First-principles data

Q: What does B2GP-PLYP-D3(BJ)//ωB97X-D3(BJ) give for the gas-phase dissociation MoO2(OiPr) → MoO(OiPr) + O (remark: not checked against measurements)?
A: The bond dissociation energy at 0 K is 6.59 eV.

Q: What does ωB97M-V//ωB97X-D3(BJ) give for TiF₂(NH₂)(g) dissociating to TiF₂(g) and NH₂(g) (remark: not checked against measurements)?
A: The bond dissociation energy at 0 K is 4.07 eV.

Task: estimate the B2GP-PLYP-D3(BJ)//ωB97X-D3(BJ) result for the gas-phase dissociation iPrNH2 → iPr + NH2 (parent molecule: isopropylamine) (remark: not checked against measurements).
Answer: bond dissociation energy at 0 K 3.49 eV

Task: estimate the r²SCAN-D4//ωB97X-D3(BJ) result for the vapor-phase elimination of atomic Cl from RhCl(PF₃) to give Rh(PF₃) (remark: not checked against measurements; a ground state's spin is unsure).
Answer: bond dissociation energy at 0 K 3.39 eV

Q: What does ωB97M-V//ωB97X-D3(BJ) give for the gas-phase dissociation ZnCl2(OMe2) → ZnCl(OMe2) + Cl (remark: not checked against measurements)?
A: The bond dissociation energy at 0 K is 4.67 eV.

Q: What does CCSD(T)//ωB97X-D3(BJ) give for the vapor-phase elimination of atomic O from Rh(O)H to give RhH (remark: not checked against measurements; some of this molecule's thresholds have a large triples correction)?
A: The bond dissociation energy at 0 K is 3.83 eV.

Task: estimate the ωB97M-V//ωB97X-D3(BJ) result for the vapor-phase elimination of atomic F from CHF₂CF₂CH₂F to give CHF₂CFCH₂F (parent molecule: 1,1,2,2,3-pentafluoropropane) (remark: not checked against measurements).
Answer: bond dissociation energy at 0 K 5.04 eV

Task: estimate the ωB97M-V//ωB97X-D3(BJ) result for the gas-phase dissociation EtC≡CEt → CH3CHCCCH2CH3 + H (parent molecule: 3-hexyne) (remark: not checked against measurements).
Answer: bond dissociation energy at 0 K 3.69 eV